SevenNet-0+D3(BJ) (machine-learned potential) gives Al2SnSi3O11 [P1] (remark: doubtful: the cell and its end members may not have kept one structure) a ΔH_mix relative to Al2Si4O11 (P-1) and Al2Sn4O11 (P-1) of 62.08 meV atom⁻¹.